{"compound": "triclinic ZnGa2Se2Te2", "space_group": "P1, #1", "method": "LDA", "mean electron mass [m_e]": 0.11}
{"compound": "orthorhombic Ga2AlP2As", "space_group": "Imm2, #44", "method": "r2SCAN", "remark": "doubtful", "mean electron mass [m_e]": 0.37}
{"compound": "Th4N4BrCl3", "space_group": "I4mm", "method": "LAK", "mean electron mass [m_e]": 0.74}
{"compound": "rhombohedral Y2LuAlO6", "space_group": "R-3, #148", "method": "PBEsol", "mean electron mass [m_e]": 0.53}